DFT results

r2SCAN+U predicts that triclinic BaSrCeCrO6 in P1 has an effective hole mass 6° away from the [01−1] direction of 9.4 m₀, a hole eff. mass (27° from ab-plane normal) of 11 m₀ and a mh at 22° to [100] of 14 m₀.
r2SCAN+rVV10 gives triclinic C30H34 in P-1 a hole effective mass along [100] of 1.1 m₀.
r2SCAN+rVV10 predicts that rhombohedral CsScS2 in R-3m has a basal-plane hole effective mass of 0.57 m₀ and a mh* (∥ c) of 5.4 m₀.
r2SCAN predicts that orthorhombic AgCuZrS3 in Cmcm has a hole effective mass along [100] of 0.31 m₀ and a mh* (∥ c) of 1.1 m₀.
r2SCAN predicts that rhombohedral Sr2AuO2F in R-3m has a basal-plane hole effective mass of 7.2 m₀.
r2SCAN+U gives triclinic NiAsO2 in P1 a mh at 7° to [100] of 1.4 m₀, a mh* (8° from c) of 4.4 m₀ and a hole effective mass at 7° from the normal to the ac plane of 36 m₀.
r2SCAN+rVV10 predicts that rhombohedral SrSnS3 in R-3 has a basal-plane hole effective mass of 2.1 m₀ and a mh* (∥ c) of 3.0 m₀.
r2SCAN+rVV10 predicts that triclinic C15H12AgF3N4O3S in P-1 has a hole eff. mass (13° from ab-plane normal) of 3.3 m₀.